Calculations on Pd2Pt2NiCu3 (P4mm) ((1,1) superlattice) with DFT-PBEsol yield a density of 13.56 g/cm³, a mean distance to the nearest neighbour of 2.596 Å, a lattice constant a of 3.852 Å, a lattice constant c of 7.035 Å, a mean distance from Pd to its 8 nearest neighbours of 2.605 Å and a mean distance from Pt to its 8 nearest neighbours of 2.612 Å.
Calculations on Ti3V3MoFe (R3) ((1,1) superlattice) with DFT-r2SCAN yield a density of 6.465 g/cm³, a mean distance to the nearest neighbour of 2.413 Å, a lattice constant a of 7.100 Å, a lattice constant c of 7.910 Å, a mean distance from V to its 14 nearest neighbours of 2.827 Å and a mean distance from Ti to its 14 nearest neighbours of 2.842 Å.
Calculations on Au3InBi2 (I4/mmm) with DFT-r2SCAN yield a density of 12.52 g/cm³, a mean distance to the nearest neighbour of 2.855 Å, a lattice constant a of 4.133 Å, a lattice constant c of 17.45 Å and a mean distance from Bi to its 6 nearest neighbours of 2.929 Å.
Calculations on Mg2SiGeO6 (Amm2) ((2,2) superlattice) with DFT-r2SCAN yield a density of 4.738 g/cm³, a mean distance to the nearest neighbour of 1.878 Å, a lattice constant a of 13.59 Å, a lattice constant b of 2.748 Å, a lattice constant c of 9.211 Å and a mean distance from Si to its 6 nearest neighbours of 1.814 Å.
Calculations on LaWFe (Imma) with DFT-PBEsol yield a density of 11.61 g/cm³, a mean distance to the nearest neighbour of 2.740 Å, a lattice constant a of 5.276 Å, a lattice constant b of 5.761 Å, a lattice constant c of 7.127 Å and a mean distance from La to its 16 nearest neighbours of 3.182 Å.
Calculations on CoNiGa2 (P4/mmm) ((4,4) superlattice) with DFT-PBEsol yield a density of 9.155 g/cm³, a mean distance to the nearest neighbour of 2.470 Å, a lattice constant a of 2.834 Å, a lattice constant c of 23.22 Å, a mean distance from Co to its 8 nearest neighbours of 2.463 Å and a mean distance from Ni to its 8 nearest neighbours of 2.485 Å.
With DFT-PBEsol, we obtain for KAgBr2 (P4/mmm) ((1,1) superlattice) a density of 4.554 g/cm³, a mean distance to the nearest neighbour of 3.026 Å, a lattice constant a of 4.299 Å, a lattice constant c of 6.053 Å, a mean distance from K to its 6 nearest neighbours of 3.035 Å and a mean distance from Ag to its 6 nearest neighbours of 3.035 Å.
With DFT-r2SCAN, we obtain for Fe4Pt6CoNi (P4/mmm) (1 + 1 superlattice) a density of 15.29 g/cm³, a mean distance to the nearest neighbour of 2.664 Å, a lattice constant a of 2.715 Å, a lattice constant c of 22.27 Å, a mean distance from Ni to its 12 nearest neighbours of 2.664 Å and a mean distance from Co to its 12 nearest neighbours of 2.678 Å.
Calculations on Ru4SiGe (P21/c) (2 + 2 superlattice) with DFT-r2SCAN yield a density of 10.46 g/cm³, a mean distance to the nearest neighbour of 2.444 Å, a lattice constant a of 8.106 Å, a lattice constant b of 7.463 Å, a lattice constant c of 5.303 Å and a β of the conventional cell of 90.00 °.
With DFT-r2SCAN, we obtain for Cu2GeTeSe2 (Cmc21) a density of 5.790 g/cm³, a mean distance to the nearest neighbour of 2.421 Å, a lattice constant a of 11.91 Å, a lattice constant b of 6.989 Å, a lattice constant c of 6.687 Å and a mean distance from Te to its 4 nearest neighbours of 2.612 Å.
With DFT-r2SCAN, we obtain for Mo2RuPtSi2 (Pmc21) ((1,1) superlattice) a density of 10.64 g/cm³, a mean distance to the nearest neighbour of 2.416 Å, a lattice constant a of 3.859 Å, a lattice constant b of 7.127 Å, a lattice constant c of 6.174 Å and a mean distance from Ru to its 4 nearest neighbours of 2.377 Å.
Calculations on Zr4MnFeZn2 (Pmma) ((2,2) superlattice) with DFT-r2SCAN yield a density of 7.330 g/cm³, a mean distance to the nearest neighbour of 2.780 Å, a lattice constant a of 4.555 Å, a lattice constant b of 6.622 Å, a lattice constant c of 9.110 Å and a mean distance from Fe to its 8 nearest neighbours of 2.761 Å.
With DFT-r2SCAN, we obtain for HfNb2 (Cmcm) a density of 10.42 g/cm³, a mean distance to the nearest neighbour of 2.740 Å, a lattice constant a of 3.397 Å, a lattice constant b of 13.75 Å, a lattice constant c of 4.974 Å and a mean distance from Hf to its 14 nearest neighbours of 3.149 Å.
Calculations on TaNbAu6Zn4 (P4/mmm) ((2,2) superlattice) with DFT-r2SCAN yield a density of 14.61 g/cm³, a mean distance to the nearest neighbour of 2.775 Å, a lattice constant a of 2.961 Å, a lattice constant c of 44.52 Å, a mean distance from Nb to its 12 nearest neighbours of 2.912 Å and a mean distance from Ta to its 12 nearest neighbours of 2.905 Å.
Calculations on VPdIr2Pt2 (Cm) ((2,2) superlattice) with DFT-r2SCAN yield a density of 17.90 g/cm³, a mean distance to the nearest neighbour of 2.674 Å, a lattice constant a of 4.712 Å, a lattice constant b of 8.237 Å, a lattice constant c of 9.062 Å and a β of the conventional cell of 100.5 °.
With DFT-PBEsol, we obtain for Co2PtPdCuSi (Pmm2) ((3,3) superlattice) a density of 10.19 g/cm³, a mean distance to the nearest neighbour of 2.371 Å, a lattice constant a of 3.853 Å, a lattice constant b of 3.873 Å, a lattice constant c of 16.74 Å and a mean distance from Si to its 8 nearest neighbours of 2.359 Å.
With r²SCAN+D3(BJ), we obtain for alpha-PbO (P4/nmm) a density of 9.243 g/cm³, a mean distance to the nearest neighbour of 2.322 Å, a lattice constant a of 3.992 Å, a lattice constant c of 5.033 Å and a mean distance from Pb to its 4 nearest neighbours of 2.322 Å. Experiment gives it a density of 9.3 g/cm³ (litharge (tetragonal)) and a = 3.97, c = 5.02 Å (α, tetragonal).
With DFT-r2SCAN, we obtain for Sc3BiSbTe (P2/c) (2 + 2 superlattice) a density of 6.299 g/cm³, a mean distance to the nearest neighbour of 2.926 Å, a lattice constant a of 10.28 Å, a lattice constant b of 8.388 Å, a lattice constant c of 7.256 Å and a β of the conventional cell of 90.06 °.
Calculations on Cu2InGaO4 (R-3m) ((1,1) superlattice) with DFT-HSE06 yield a density of 6.315 g/cm³, a mean distance to the nearest neighbour of 1.908 Å, a lattice constant a of 3.143 Å, a lattice constant c of 34.63 Å, a mean distance from In to its 6 nearest neighbours of 2.139 Å and a mean distance from Ga to its 6 nearest neighbours of 2.046 Å.
With DFT-PBEsol, we obtain for MoCoNi2 (P4/mmm) a density of 9.934 g/cm³, a mean distance to the nearest neighbour of 2.476 Å, a lattice constant a of 3.502 Å, a lattice constant c of 3.711 Å and a mean distance from Mo to its 12 nearest neighbours of 2.526 Å.
With HSE06+D3, we obtain for SnSeS (P3m1) (2 + 2 superlattice) a density of 5.067 g/cm³, a mean distance to the nearest neighbour of 2.614 Å, a lattice constant a of 3.730 Å, a lattice constant c of 12.50 Å, a mean distance from S to its 3 nearest neighbours of 2.584 Å and a mean distance from Se to its 3 nearest neighbours of 2.673 Å.
Calculations on BaSrMgZnSi2 (Pm) ((2,2) superlattice) with DFT-r2SCAN yield a density of 3.978 g/cm³, a mean distance to the nearest neighbour of 2.889 Å, a lattice constant a of 7.626 Å, a lattice constant b of 4.499 Å, a lattice constant c of 9.024 Å and a β of the conventional cell of 90.07 °.
Calculations on LaPrFe2Ge6 (Pmn21) ((2,2) superlattice) with DFT-PBEsol yield a density of 7.656 g/cm³, a mean distance to the nearest neighbour of 2.438 Å, a lattice constant a of 4.267 Å, a lattice constant b of 8.542 Å, a lattice constant c of 9.846 Å and a mean distance from Pr to its 17 nearest neighbours of 3.249 Å.
With DFT-HSE06, we obtain for SnPbMg2Se2Te2 (P3m1) ((1,1) superlattice) a density of 5.111 g/cm³, a mean distance to the nearest neighbour of 2.763 Å, a lattice constant a of 4.257 Å, a lattice constant c of 16.30 Å, a mean distance from Sn to its 3 nearest neighbours of 2.969 Å and a mean distance from Pb to its 3 nearest neighbours of 3.004 Å.